Simulation summary

formula; symmetry; system; theory; remark; energy of formation [eV]
ordered Zr0.75Ti0.25N; Pmmm; neutral Va(Ti) center, 32-atom supercell, elemental reference states; PBE; -; 2.69
Bi3Sr4; I-43d; neutral Va(Sr) center, 28-site supercell, μ_Sr at the Sr-rich limit; BLYP; -; 2.99
Al2GaGeSr2; Pmm2; neutral Va(Ge) center, 24-atom supercell, elemental reference states; MACE-MPA-0 (machine-learned potential); -; 2.24
C15 CaAl2; Fd-3m; neutral Al vacancy, 24-atom cell, Al-rich; r²SCAN; doubtful: it includes the strain energy of another functional's geometry; 1.48
GeN4Si2; P2_1/m; neutral Va(N) center (site 4 of 4), 28-atom supercell, elemental reference states; LDA; doubtful: it includes the strain energy of another functional's geometry; 4.91
Al3As2BP2; P3m1; neutral As(Al) center (next to 4 As), 32-atom supercell, elemental reference states; PBEsol+D3(BJ); doubtful; 2.01
laitakarite (Bi4Se3); -; neutral Va(Se) center (3-fold site), 28-site supercell, μ_Se at the Se-rich limit; PBEsol+D3(BJ); doubtful: it includes the strain energy of another functional's geometry; 2.25
AlCu6Ti; Pmm2; neutral Va(Cu) center (site 1 of 4), 32-atom supercell, elemental reference states; r²SCAN; doubtful: it includes the strain energy of another functional's geometry; 1.05
ordered Mg0.25Zn0.75S0.5Se0.5; P3m1; neutral Zn(Mg) center, 32-atom supercell, elemental reference states; PET-OMAD-S (machine-learned potential); -; 1.20
InN7Sc6; R-3m; neutral Va(Sc) center (site 1 of 3), 42-atom supercell, elemental reference states; LDA; doubtful: it includes the strain energy of another functional's geometry; 10.33
NbS4W; Pmmn; neutral Va(Nb) center, 24-atom supercell, elemental reference states; MACE-MPA-0 (machine-learned potential); doubtful: it includes the strain energy of another functional's geometry; 5.10
ordered CuIn0.5Al0.5Se2; I-4; neutral Va(Cu) center (site 2 of 2), 32-atom supercell, elemental reference states; PBE+D3; -; 0.15
GeSi3O8; Cmmm; neutral Si vacancy (site 2 of 2), 24-atom cell, from the pure elements; PBE; -; 13.40
CNNbTa; P3m1; neutral N(C) center, 36-atom supercell, elemental reference states; MACE-MPA-0 (machine-learned potential); -; -1.60
MoSSe; P-6m2; neutral Se(S) center, 24-atom supercell, elemental reference states; LDA; doubtful: it includes the strain energy of another functional's geometry; 0.47
BiSbTe3; -; neutral Bi(Te) center (next to 2 Bi and 1 Sb) in a sheet, 20-atom supercell, elemental reference states; revPBE+D3(BJ); doubtful: it includes the strain energy of another functional's geometry; 1.09
CuS2Sc; P3m1; neutral Va(Sc) center, 36-atom supercell, elemental reference states; PBE; -; 6.09
GaAlP2; P3m1; neutral Al vacancy, 36-atom cell, from the pure elements; PBE+D3(BJ); doubtful: it includes the strain energy of another functional's geometry; 5.01
C4Si; R3m; neutral Va(C) center (site 4 of 8), 40-site supercell, μ_Si at the Si-rich limit; PBE+D3; doubtful: it includes the strain energy of another functional's geometry; 5.20
ordered W0.5Mo0.5N; P3m1; neutral Va(Mo) center, referenced to the elemental phases, 36 atoms per supercell, biaxial ε_∥ = +1% in (0001); PET-OMAD-S (machine-learned potential); -; -1.63
α-MoSi2; I4/mmm; neutral Si vacancy, 27-atom cell, Mo-rich; LDA; doubtful: it includes the strain energy of another functional's geometry; 2.55
KLaTe2; R-3m; neutral K(i) center, 28-atom supercell, elemental reference states; PBE; -; 1.07
GeSi2; P-3m1; neutral Ge(i) center, -1.2% biaxial strain in the (0001) plane (cubic {111}), 54-atom supercell, Ge-rich conditions; vdW-DF-C09; doubtful: it includes the strain energy of another functional's geometry; 3.92
AlGaInSb3; P1; neutral Va(In) center (site 2 of 2), 24-atom supercell, elemental reference states; PBEsol; doubtful; 2.02